Computed values

Ni₉O₁₀ (nickel oxide) (P1̄, No. 2), (103̄) surface plane; r2SCAN; IP 5.0 eV
Na2Sn2Ge2O7 (P-3), (0001) surface; r2SCAN; IP 4.2 eV
HgZnSe₂ (mercury zinc selenide) (I4̄2d, No. 122), (110) surface plane; r2SCAN; IP 5.7 eV
Zn₅Se₄S(120) (I4̄, No. 82); r2SCAN+rVV10; IP 6.0 eV
CdInAsS(010) (Pmn2₁, No. 31); r2SCAN; IP 5.2 eV
Al₄(P₂S₆)₃(001) (C2, No. 5); r2SCAN+rVV10; IP 6.5 eV
rock-salt SrSe(100) (Fm3̄m, No. 225); r2SCAN; IP 4.8 eV
MgNiO2 (P4/mmm), (110) surface; r2SCAN+U; IP 5.1 eV